DFT results

ReHfS2Se2 in P3m1, #156 by DFT-LDA => N(E) within ~0.2 eV of E_F 0.534 states/eV per atom
CoFe5 in P-3m1, #164, (0001)-plane biaxial strain: -0.8% by GGA-PBE => N(E) within ~0.2 eV of E_F 1.404 states/eV per atom, spin polarization near E_F 12.29 %, highest spin magnetic moment among all atomic sites 2.051 μB, total energy per atom referenced to zero strain 1.719 meV per atom, average of the two in-plane principal stresses (tension taken as positive) -3.083 GPa
TaMoSe4, nanosheet by GGA-PBE => N(E) within ~0.2 eV of E_F 0.478 states/eV per atom
rock-salt YSb in Fm-3m, at 3 GPa by PW91 => N(E) within ~0.2 eV of E_F 0.143 states/eV per atom
tetragonal Al3Zr by r2SCAN+rVV10 => N(E) within ~0.2 eV of E_F 0.253 states/eV per atom
CoLaO3 in R-3c, #167 by WC => N(E) within ~0.2 eV of E_F 0.805 states/eV per atom, spin polarization near E_F -72.78 %, highest spin magnetic moment among all atomic sites 1.299 μB
MnP-type PtSi, +2% axial strain along [010] at fixed cross-section by revPBE => N(E) within ~0.2 eV of E_F 0.229 states/eV per atom
Ta2SiGe in Pmm2, #25 by WC => N(E) within ~0.2 eV of E_F 0.362 states/eV per atom, mean Fermi velocity ⟨v_F⟩ 6.901 10⁵ m/s
ScHf2Nb in Pmm2, -3% biaxial strain in the (001) plane, other dimensions held by GGA-PBE => N(E) within ~0.2 eV of E_F 0.972 states/eV per atom, mean Fermi velocity ⟨v_F⟩ 2.860 10⁵ m/s, total energy per atom referenced to zero strain 31.66 meV per atom, average of the two in-plane principal stresses (tension taken as positive) -8.160 GPa
ZrCrCN in P4/mmm, #123 by WC (remark: not the ground state) => N(E) within ~0.2 eV of E_F 0.550 states/eV per atom, mean Fermi velocity ⟨v_F⟩ 3.398 10⁵ m/s, spin polarization near E_F 56.86 %, highest spin magnetic moment among all atomic sites 2.300 μB
Zn2GaSi in Fm-3m, at 12 GPa by DFT-LDA (remark: doubtful: the k-mesh, or the interpolation on it, may be too coarse) => N(E) within ~0.2 eV of E_F 0.406 states/eV per atom, mean Fermi velocity ⟨v_F⟩ 11.24 10⁵ m/s
NbMoSe2Te2 in P-6m2, -2% biaxial strain in the (0001) plane by rev-vdW-DF2 => N(E) within ~0.2 eV of E_F 0.620 states/eV per atom, total energy per atom referenced to zero strain 9.533 meV per atom, average of the two in-plane principal stresses (tension taken as positive) -3.060 GPa